First-principles data

At the r2SCAN+rVV10 level, the reaction TiI4 → TiI3* + I* at a full inhibitor layer of aniline (bound by aniline → C6H6N* + ½ H2; 5.4 per nm²), less one molecule per cell, on bare Cu(111) (1.48 nm² cell) (remark: not checked against measurements) shows an apparent activation energy relative to the separated reactants of 0.21 eV, a transition-state energy relative to the adsorbed state of 0.68 eV, a ΔE‡ shift of the TS level by the inhibitor (inhibited − uninhibited, best site on each) of 3.25 eV and a reaction energy from the separated reactants to the adsorbed products of -0.77 eV.

At the rev-vdW-DF2//r2SCAN+rVV10 level, the reaction [C4H4N]* + Mo(CO)6 → [C4H4N]Mo(CO)5* + CO at a full inhibitor layer of pyrrole (bound by pyrrole → C4H4N* + ½ H2; 3.9 per nm²) on pristine TiN(100) (1.78 nm² cell) (remark: not checked against measurements; an unconfirmed saddle) shows an apparent activation energy relative to the separated reactants of 0.89 eV and a transition-state energy relative to the adsorbed state of 1.22 eV.

According to rev-vdW-DF2//r2SCAN+rVV10, the reaction MoO2(acac)2 → MoO2(acac)* + acac* (MoO2(acac)2 = bis(acetylacetonato)dioxomolybdenum) on bare Pt(111) (1.67 nm² cell) (remark: r2SCAN+rVV10 missed its lab check on barriers; a lower path may exist; a structure isn't fully relaxed; its electronic state is in doubt; the saddle covers only part of the step) has an apparent activation energy relative to the separated reactants of -0.30 eV.

According to rev-vdW-DF2//r2SCAN+rVV10, the reaction Hf(MeCp)2Me2 → C14H19Hf* + H* (by C-H scission; Hf(MeCp)2Me2 = dimethylbis(methylcyclopentadienyl)hafnium) at a full inhibitor layer of butanethiol (bound by BuSH → C4H9S* + ½ H2; 5.7 per nm²), less one molecule per cell, on bare Ru(0001) (1.57 nm² cell) (remark: not checked against measurements) has an apparent activation energy relative to the separated reactants of 1.65 eV, a transition-state energy relative to the adsorbed state of 2.28 eV, a ΔE‡ shift of the TS level by the inhibitor (inhibited − uninhibited, best site on each) of 3.75 eV and a reaction energy from the separated reactants to the adsorbed products of 0.86 eV.

At the r2SCAN+rVV10 level, the reaction [C6H5O]* + HfCl4 → Cl* + [C6H5O]HfCl3 at a full inhibitor layer of phenol (bound by phenol + OH* → C6H5O* + H2O; 4.1 per nm²), less one molecule per cell, on amorphous SiO2 with 4.1 OH per 100 Å² of surface (1.45 nm² cell) (remark: not checked against measurements; an unconfirmed saddle; one patch of a glass that a learned potential made; the slab has a lower form) shows an apparent activation energy relative to the separated reactants of 0.70 eV and a transition-state energy relative to the adsorbed state of 1.33 eV.

At the optB88-vdW//r2SCAN+rVV10 level, the reaction MoH2(C5H5)* + H2 → MoH3* + CpH on amorphous Si3N4 with 4.3 NH2 and 4.3 NH per nm², carrying the product of N-H* + MoCp2H2 → N-MoH2(C5H5)* + CpH (1.16 nm² cell) (remark: not checked against measurements; a lower path may exist; its edge-sharing tetrahedra may be unusually reactive; one patch of a glass that a learned potential made; the slab has a lower form) shows an apparent activation energy relative to the separated reactants of 0.40 eV.

According to rev-vdW-DF2//r2SCAN+rVV10, the reaction HfCl4 → HfCl3* + Cl* at a full inhibitor layer of butanethiol (bound by BuSH → C4H9S* + ½ H2; 6.5 per nm²), less one molecule per cell, on pristine NiAl(110) (0.92 nm² cell) (remark: not checked against measurements; the reference layer relaxed to a lower form) has an apparent activation energy relative to the separated reactants of 1.27 eV, a transition-state energy relative to the adsorbed state of 1.61 eV, a ΔE‡ shift of the TS level by the inhibitor (inhibited − uninhibited, best site on each) of 2.21 eV and a reaction energy from the separated reactants to the adsorbed products of 0.04 eV.

According to ωB97M-V//r2SCAN+rVV10, the reaction HfCl4 → HfCl3* + Cl* at a full inhibitor layer of butanoic acid (bound by nPrCOOH + OH* → C4H7O2* + H2O; 5.0 per nm²) on amorphous HfO2 with 6.7 OH per nm² (1.19 nm² cell) (remark: not checked against measurements; one patch of a glass that a learned potential made; the inhibitors move aside, over an unknown barrier; the top may be a constrained point on the way into the layer; the top of the way in, as none of the reaction's own was located) has an apparent activation energy relative to the separated reactants of 0.18 eV and a ΔE‡ shift of the TS level by the inhibitor (inhibited − uninhibited, best site on each) of 2.73 eV.